{"compound": "bare RuAl(110)", "system": "surface Ru atom (bonded to H, 6 Al and 4 Ru; level with the adsorbate-free surface's top heavy atom; one of 2 alike) beside reacted Ru(EtCp)2 (split into C14H17Ru (on Al and Ru) and H (on Ru)), coverage 1.00 per nm²", "method": "r2SCAN ΔSCF on r2SCAN+rVV10 geometries", "remark": "its lab check passed, but had no case like this; other products may be lower", "E_B(Ru 3d5/2) − E_B(substrate Ru 3d5/2) [eV]": -0.06, "Ru 3d5/2 BE shift from the substrate line (initial-state part only) [eV]": -0.02, "core-hole screening contribution to the Ru 3d5/2 BE shift relative to the substrate signal [eV]": -0.04}